| Crystal | Space group | Method | Result |
|---|---|---|---|
| Ga2Ni7Ca3 | R-3m | DFT (r2SCAN) | volume per atom 15 A^3/atom |
| Au9Ca2Ba | R-3m | DFT (r2SCAN) | unscreened plasma frequency 3.88 eV; √⟨v_F²⟩ 5.85 ×10⁵ m/s; ρ·λ 21.6 ×10⁻¹⁶ Ω m²; smallest intraband plasma frequency 3.67 eV; largest principal plasma frequency 4.27 eV; resistivity scaling figure of merit ρλ for the best axis 19.2 ×10⁻¹⁶ Ω m² |
| VCoRbSe3 | P21/m | DFT (r2SCAN) | volume per atom 25 A^3/atom |
| GaMoVC | P63mc | DFT (r2SCAN) | interband contribution to ε_2 at 0.5 eV 43; interband contribution to ε_2 at 0.75 eV 38; interband contribution to ε_2 at 1 eV 34; interband contribution to ε_2 at 1.25 eV 25; interband contribution to ε_2 at 1.5 eV 18; interband contribution to ε_2 at 2 eV 15 |
| Zr3AlO | Cmcm | DFT (r2SCAN) | electron occupation of the 4d subshell per zirconium atom 3.0; centroid of the occupied Zr 4d PDOS (E_F = 0) -1.92 eV; electron occupation of the 3p subshell per aluminum atom 2.4; centroid of the occupied Al 3p PDOS (E_F = 0) -2.19 eV; electron occupation of the 2p subshell per oxygen atom 4.8; centroid of the occupied O 2p PDOS (E_F = 0) -7.08 eV |
| ZnNiP2O7 | P-1 | r2SCAN+U | maximum local spin magnetic moment μ_spin within a sphere 1.73 μ_B |
| Ba2PdAuSb2 | P-6m2 | r2SCAN+rVV10 | unscreened plasma frequency 3.18 eV; √⟨v_F²⟩ 7.18 ×10⁵ m/s; ρ·λ 35.6 ×10⁻¹⁶ Ω m²; smallest intraband plasma frequency 0.21 eV; largest principal plasma frequency 3.89 eV; resistivity scaling figure of merit ρλ for the best axis 23.8 ×10⁻¹⁶ Ω m² |
| Pd6Ba2SiAs | R-3m | DFT (r2SCAN) | volume per atom 21 A^3/atom |
| ZnLaNaTe3 | Cmcm | r2SCAN+rVV10 | energy above the hull (EAH) 58 meV atom⁻¹; E_coh 3.64 eV per atom; density 5.25 g/cm3; E_form (SOC) -1.210 eV per atom |
| Mn2Pd5As | Pbam | DFT (r2SCAN) | partial DOS of Mn 3d states at E_F per eV and Mn atom 0.098; partial DOS of Pd 4d states at E_F per eV and Pd atom 0.30; partial DOS of As 4s states at E_F per eV and As atom 0.13; partial DOS of As 4p states at E_F per eV and As atom 0.48 |
| Bi2Zr3HfP2 | P3m1 | DFT (r2SCAN) | electron occupation of the 6p subshell per bismuth atom 3.6; centroid of the occupied Bi 6p PDOS (E_F = 0) -2.72 eV; electron occupation of the 3p subshell per phosphorus atom 3.7; centroid of the occupied P 3p PDOS (E_F = 0) -4.16 eV |
| KScNb6Cl18 | R3 | DFT (r2SCAN) | calculated lowest direct bandgap 1.18 eV |